Computed values

With r²SCAN+rVV10, we obtain for LiBiP2S6 (P-1) a minimum phosphorus–sulfur bond distance d_min of 2.01 Å, a minimum lithium–sulfur bond distance d_min of 2.58 Å and a minimum bismuth–sulfur bond distance d_min of 2.80 Å.